First-principles data

- rhombohedral AlInPSb (R3m), +2% uniaxial deformation along [11-20], cell otherwise fixed: GGA-PBE avg. NN distance r$_{NN}$ 2.518 angstrom, shortest In–neighbor distance in the first coordination shell 2.634 angstrom, distance from In to its farthest first-shell neighbor 2.870 angstrom
- TiAl2 (Cmmm), -0.75% biaxial strain in the (001) plane: GGA-PBE theoretical VBM–CBM gap 0.00 eV